DFT results

| Formula | Space group | Theory | Calculated energy band gap [eV] |
|---|---|---|---|
| BiMg2VO6 | Pnma | HSE06, corrected for spin-orbit coupling | 4.37 |